According to HISS, PuPt2 in Fd-3m has a density of states within about 0.2 eV of the Fermi level of 0.716 states/eV per atom, a spin polarisation near the Fermi level of 64.98 % and a largest spin moment on one atom of 5.024 μB. According to DFT-r2SCAN, Al5N2Sb3 in Cm has a density of states within about 0.2 eV of the Fermi level of 0.219 states/eV per atom. According to MVS, α-SnO (uniaxial strain ∥ [110]: -2.4%) has a density of states within about 0.2 eV of the Fermi level of 0.054 states/eV per atom. At the DFT-PBEsol level, TiVN2 in C2/m (uniaxial [001] strain of +1.5%, laterally clamped) shows a density of states within about 0.2 eV of the Fermi level of 0.383 states/eV per atom, an energy relative to the unstrained cell of 2.941 meV/atom and a uniaxial stress, positive in tension of 7.295 GPa. At the LDA (VWN) level, W3S2 in I4/mmm (same cell size and shape as Nb3S2) shows a density of states within about 0.2 eV of the Fermi level of 0.869 states/eV per atom. According to DFT-PBEsol, Fe2Pt3Ni2 in Cm has a density of states within about 0.2 eV of the Fermi level of 1.033 states/eV per atom, a spin polarisation near the Fermi level of -47.97 % and a largest spin moment on one atom of 2.907 μB. According to WC, NaCa2Ga4 in Immm has a density of states within about 0.2 eV of the Fermi level of 0.453 states/eV per atom. At the DFT-r2SCAN level, Nb4Ru2Mo3 in P-3m1 shows a density of states within about 0.2 eV of the Fermi level of 0.627 states/eV per atom. According to TASK, Zr3O in P6322 (+0.5% biaxial strain in the (0001) plane) has a density of states within about 0.2 eV of the Fermi level of 0.541 states/eV per atom. At the LDA (VWN) level, B1 InN shows a density of states within about 0.2 eV of the Fermi level of 0.030 states/eV per atom. According to WC, Co2Al3 in I4/mmm has a density of states within about 0.2 eV of the Fermi level of 0.467 states/eV per atom, a spin polarisation near the Fermi level of -2.44 % and a largest spin moment on one atom of 0.538 μB. According to DFT-r2SCAN, TiCo2Si6 in P-3m1 (-3% biaxial (11-20) strain at constant perpendicular cell length) has a density of states within about 0.2 eV of the Fermi level of 0.320 states/eV per atom and a mean in-plane stress, positive in tension of -13.16 GPa. At the HSE12 level, NbMnPd6 in P4/mmm (under 10 GPa pressure) shows a density of states within about 0.2 eV of the Fermi level of 0.155 states/eV per atom, a spin polarisation near the Fermi level of 15.24 %, a shear modulus (Hill average) of 102.6 GPa, a Young's modulus (Hill average) of 267.6 GPa, an elastic constant C11 of 333.7 GPa and an elastic constant C12 of 174.8 GPa. According to DFT (LDA), AuAg3 in Pmm2 (remark: doubtful) has a density of states within about 0.2 eV of the Fermi level of 0.313 states/eV per atom and a mean Fermi velocity of 10.48 10⁵ m/s. According to DFT-PBEsol, Pd4PtSe in C2/m has a density of states within about 0.2 eV of the Fermi level of 0.739 states/eV per atom. According to DFT-PBEsol, Pt3Ni3Cd2 in Pmmm has a density of states within about 0.2 eV of the Fermi level of 0.951 states/eV per atom, a spin polarisation near the Fermi level of -32.46 %, a shear modulus (Hill average) of 64.97 GPa, a Young's modulus (Hill average) of 175.4 GPa, a largest spin moment on one atom of 0.532 μB and a Poisson's ratio (Hill average) of 0.350. According to r²SCAN+rVV10, La4NiPt3Sn2 in Cm (+1% equibiaxial strain in (010)) has a density of states within about 0.2 eV of the Fermi level of 0.637 states/eV per atom. According to DFT-HSE06, FeCoPd6 in P4/mmm (at 7.5 GPa) has a density of states within about 0.2 eV of the Fermi level of 0.455 states/eV per atom, a spin polarisation near the Fermi level of -57.41 % and a largest spin moment on one atom of 3.741 μB. At the DFT-PBEsol level, Re3Pt in Pm-3m (on the lattice of Mn3Pt) shows a density of states within about 0.2 eV of the Fermi level of 0.723 states/eV per atom and a mean Fermi velocity of 5.972 10⁵ m/s. At the GAM level, Co2Cu4Al in C2/m (-1% equibiaxial strain in (001)) shows a density of states within about 0.2 eV of the Fermi level of 0.757 states/eV per atom, a spin polarisation near the Fermi level of -58.27 % and a largest spin moment on one atom of 1.476 μB. At the DFT (LDA) level, ScPt5In2 in I4/mmm (-1.5% equibiaxial strain in (001)) shows a density of states within about 0.2 eV of the Fermi level of 0.307 states/eV per atom. At the DFT-PBEsol level, SbP in C2/m (under 2 GPa pressure) shows a density of states within about 0.2 eV of the Fermi level of 0.275 states/eV per atom and a mean Fermi velocity of 8.407 10⁵ m/s. At the OFR2 level, Nb5Mo3 in P4/mmm (under 20 GPa pressure) (remark: doubtful: the k-mesh, or the interpolation on it, may be too coarse) shows a density of states within about 0.2 eV of the Fermi level of 0.684 states/eV per atom. According to DFT-PBEsol, Y2CuAl in P4/mmm has a density of states within about 0.2 eV of the Fermi level of 0.704 states/eV per atom, a mean Fermi velocity of 3.257 10⁵ m/s, a shear modulus (Hill average) of 39.06 GPa, a Young's modulus (Hill average) of 99.16 GPa, an elastic constant C11 of 107.9 GPa and an elastic constant C12 of 46.35 GPa. At the OFR2 level, Ba2PtCu in P21/m shows a density of states within about 0.2 eV of the Fermi level of 0.615 states/eV per atom. According to DFT-r2SCAN, AuNiSn4 in I-4m2 has a density of states within about 0.2 eV of the Fermi level of 0.472 states/eV per atom. According to DFT (LDA), Mo3Sb in Pm-3n (+3% equibiaxial strain in (001)) has a density of states within about 0.2 eV of the Fermi level of 0.772 states/eV per atom. At the DFT-HSE06 level, hexagonal Co3N shows a density of states within about 0.2 eV of the Fermi level of 0.094 states/eV per atom, a spin polarisation near the Fermi level of 35.78 % and a largest spin moment on one atom of 1.476 μB. According to DFT-r2SCAN, TaW8 in I4/mmm has a density of states within about 0.2 eV of the Fermi level of 0.369 states/eV per atom. According to SCAN, CaAgSb in P-6m2 has a density of states within about 0.2 eV of the Fermi level of 0.155 states/eV per atom. According to DFT-HSE06, Hg3Cd2S5 in R-3m (remark: doubtful) has a density of states within about 0.2 eV of the Fermi level of 0.224 states/eV per atom. According to PBEsol+SOC, LaIr2Zn2 in I4/mmm ([100], [001] shear strain component = +5.4%) has a density of states within about 0.2 eV of the Fermi level of 0.513 states/eV per atom.